| compound | system | functional | remark | Ge(attacked)–Se(leaving) distance [Å] | internuclear distance r between the attacked germanium and the nitrogen of the attacking molecule [Å] | distance between the N of the molecule and the transferred H [Å] | Se···H distance (leaving atom to transferred atom) [Å] |
|---|---|---|---|---|---|---|---|
| GeSe2 in the amorphous state | reaction Ge-Se + NH3 → Ge-NH2 + H-Se of one molecule with one Ge-Se bond, reacted configuration for one typical 2.4 Å bond, starting first shell of attacked Ge: 4 Se, of departing Se: 2 Ge, starting angle at Se 101° | r2SCAN+rVV10 | a learned potential made the glass | 3.97 | 1.85 | 3.54 | 1.49 |